FeNb8 (Fmmm, orthorhombic), (0 1 0) face, thickness t = 4.8 Å
functional: HSE06
work function φ: 3.9 eV

Mg2LaAs2, (10-11) film, about 10 Å thick (on the ordered crystal's own axes), with Bi for the outermost As
functional: WC
work function φ: 4.3 eV